* monoclinic gallium oxide, Ga-site Al paired with Ga-site Li, charge 0, spin 1, on the Ga site with 4 O at a mean 1.84 Å and the Ga site with 6 O at a mean 2.00 Å, about C1 symmetry, nucleus: O with 3 Ga at 1.85 to 2.00 Å, 2.49 Å from the atom with the most spin: r2SCAN on HSE06 geometries (remark: in a test radical the isotropic part was over 25% off the all-electron value) ¹⁷O A$_{iso}$ -19.3 MHz, axial component of the ¹⁷O hyperfine tensor, (A∥ − A$_{iso}$)/2 -13.5 MHz
* ordered Hf$_{0.5}$Zr$_{0.5}$O$_2$ in Pc, Hf-site Ta, polar orthorhombic phase, Hf and Zr in alternate (001) planes, charge -1, spin 1, about C1 symmetry, nucleus: O with 2 Zr at 2.12 to 2.25 Å, 1 Hf at 2.16 Å and 1 Ta at 2.17 Å, 2.17 Å from the atom with the most spin: r2SCAN on HSE06 geometries (remark: in a test radical the isotropic part was over 25% off the all-electron value) ¹⁷O A$_{iso}$ -2.98 MHz, axial component of the ¹⁷O hyperfine tensor, (A∥ − A$_{iso}$)/2 1.96 MHz
* zinc oxide, Zn-site Ag paired with O-site S, charge 0, spin 1/2, about C3v symmetry, nucleus: O with 4 Zn at 2.01 to 2.02 Å, 2.67 Å from the atom with the most spin: DD-PBE0 on HSE06 geometries ¹⁷O A$_{iso}$ -22.2 MHz, axial component of the ¹⁷O hyperfine tensor, (A∥ − A$_{iso}$)/2 -4.84 MHz, oxygen-17 quadrupole coupling constant (QCC) -0.69 MHz, net unpaired spin inside the atomic Voronoi polyhedron 0.031 electrons
* monoclinic zirconia in P2$_1$/c, Zr-site Sn, charge -1, spin 1/2, about C1 symmetry, nucleus: O with 3 Zr at 2.13 to 2.21 Å and 1 Sn at 2.32 Å, 2.32 Å from the atom with the most spin: HSE06 (remark: this charge is never the stable one) ¹⁷O A$_{iso}$ -101 MHz, axial component of the ¹⁷O hyperfine tensor, (A∥ − A$_{iso}$)/2 -11.1 MHz, oxygen-17 quadrupole coupling constant (QCC) -1.03 MHz, nuclear quadrupole coupling asymmetry η 0.49, net unpaired spin inside the atomic Voronoi polyhedron 0.090 electrons, atomic s spin population ρ$_s$ (PAW sphere) 0.011 electrons
* alpha-alumina in R$\bar{3}$c, Al-site Au, charge 0, spin 1, about C3 symmetry, nucleus: O with 4 Al at 1.85 to 1.97 Å, 4.75 Å from the atom with the most spin, mean of 3 alike: HSE06 ¹⁷O A$_{iso}$ -1.71 MHz, axial component of the ¹⁷O hyperfine tensor, (A∥ − A$_{iso}$)/2 -0.85 MHz, oxygen-17 quadrupole coupling constant (QCC) 2.60 MHz, nuclear quadrupole coupling asymmetry η 0.47, net unpaired spin inside the atomic Voronoi polyhedron 0.009 electrons, integrated p spin density inside the atomic PAW sphere 0.007 electrons
* cubic yttrium oxide, Y-site Zr paired with a H interstitial, charge -1, spin 1/2, on the Y site with 6 O at a mean 2.28 Å, about C1 symmetry, nucleus: O with 1 Zr at 2.18 Å and 3 Y at 2.25 to 2.30 Å, 2.18 Å from the atom with the most spin: DD-PBE0 on HSE06 geometries ¹⁷O A$_{iso}$ -8.55 MHz, axial component of the ¹⁷O hyperfine tensor, (A∥ − A$_{iso}$)/2 -3.97 MHz, oxygen-17 quadrupole coupling constant (QCC) -1.18 MHz, net unpaired spin inside the atomic Voronoi polyhedron 0.062 electrons
* monoclinic hafnium oxide in P2$_1$/c, Hf-site Ti paired with a N interstitial, charge +2, spin 1/2, about C1 symmetry, nucleus: O with 4 Hf at 2.08 to 2.26 Å, 2.46 Å from the atom with the most spin: PBEsol on HSE06 geometries ¹⁷O A$_{iso}$ -10.8 MHz, axial component of the ¹⁷O hyperfine tensor, (A∥ − A$_{iso}$)/2 -3.18 MHz, oxygen-17 quadrupole coupling constant (QCC) -1.07 MHz, net unpaired spin inside the atomic Voronoi polyhedron 0.019 electrons
* rutile TiO2 in P42/mnm, Y on Ti's site, charge 0, spin 1/2, about C1 symmetry, nucleus: O with 3 Ti at 1.93 to 2.04 Å, 2.73 Å from the atom with the most spin: PBEsol on HSE06 geometries ¹⁷O A$_{iso}$ -4.09 MHz, axial component of the ¹⁷O hyperfine tensor, (A∥ − A$_{iso}$)/2 -7.04 MHz, oxygen-17 quadrupole coupling constant (QCC) 0.90 MHz, net unpaired spin inside the atomic Voronoi polyhedron 0.044 electrons
* hafnon (hafnium silicate), Hf-site Ti, charge -1, spin 1/2, about D2d symmetry, nucleus: O with 1 Si at 1.62 Å and 2 Hf at 2.12 to 2.25 Å, 4.05 Å from the atom with the most spin, mean of 8 alike: PBEsol on HSE06 geometries ¹⁷O A$_{iso}$ -0.44 MHz, axial component of the ¹⁷O hyperfine tensor, (A∥ − A$_{iso}$)/2 -0.21 MHz, net unpaired spin inside the atomic Voronoi polyhedron 0.001 electrons
* alpha-quartz SiO2 in P3221, Mg on Si's site next to Sn on Si's site, charge -1, spin 1/2, about C1 symmetry, nucleus: O with 2 Si at 1.61 to 1.63 Å, 4.64 Å from the atom with the most spin: HSE06 (remark: HSE06, which gave the structure, may spread the hole too far) ¹⁷O A$_{iso}$ -1.43 MHz, axial component of the ¹⁷O hyperfine tensor, (A∥ − A$_{iso}$)/2 -3.65 MHz, oxygen-17 quadrupole coupling constant (QCC) -5.27 MHz, nuclear quadrupole coupling asymmetry η 0.29, net unpaired spin inside the atomic Voronoi polyhedron 0.019 electrons, integrated p spin density inside the atomic PAW sphere 0.017 electrons
* hexagonal lanthanum oxide, La-site Y paired with a H interstitial, charge 0, spin 1/2, about Cs symmetry, nucleus: O with 4 La at 2.35 to 2.43 Å and 1 H at 2.48 Å, 2.48 Å from the atom with the most spin: r2SCAN on HSE06 geometries (remark: this charge is never the stable one; in a test radical the isotropic part was over 25% off the all-electron value) ¹⁷O A$_{iso}$ -13.1 MHz, axial component of the ¹⁷O hyperfine tensor, (A∥ − A$_{iso}$)/2 -9.69 MHz
* sinoite (disilicon dinitride oxide), Si-site Al paired with Si-site Al, charge -1, spin 1/2, about C1 symmetry, nucleus: O with 1 Si at 1.59 Å and 1 Al at 1.70 Å, 2.81 Å from the atom with the most spin: PBEsol on HSE06 geometries ¹⁷O A$_{iso}$ -8.15 MHz, axial component of the ¹⁷O hyperfine tensor, (A∥ − A$_{iso}$)/2 -3.84 MHz, oxygen-17 quadrupole coupling constant (QCC) -2.97 MHz, net unpaired spin inside the atomic Voronoi polyhedron 0.024 electrons